r²SCAN gives W on the Co site at the CSL interface between Si-terminated CoSi2(111) and Ta-terminated TaN(0001) in the WC structure (one solute atom per 0.86 nm², matched at 7:12 surface cells, rotated by 10.9°, TaN strained by -2.2% and -2.2%) (remark: not checked against measurements; an idealized interface, with no sites tried inside the TaN; the conductor would break within itself first) a free-surface segregation energy from its most stable form, off the lattice sites beside an empty Co site, in bulk CoSi2 (negative if bound) (solute on the CoSi2 fracture surface) of -0.81 eV.